Computed values

TiTaRe2 [R-3m]; r2SCAN meta-GGA; formation energy -0.50 eV/atom
Ti2GeSi3 [C2]; r2SCAN meta-GGA; formation energy -0.47 eV/atom
NbVTe2Cl6O2F8 [Pm]; r2SCAN+rVV10; formation energy -2.10 eV/atom
Cu2(BF4)F3 [P-1]; r2SCAN+U+rVV10; formation energy -2.31 eV/atom
InSe [P-6m2]; HSE06+D3; formation energy -0.56 eV/atom [measured: InSe (phase not stated): formation enthalpy = -28.2 kcal/mol (298 K, combustion calorimetry)]
CsRbZnPb [Pnma]; HSE06 hybrid DFT; formation energy -0.15 eV/atom
Na2MgSiS4 [Pc]; r2SCAN+rVV10; formation energy -1.28 eV/atom
Co4RhIr [P4/mmm]; r2SCAN meta-GGA; formation energy 0.01 eV/atom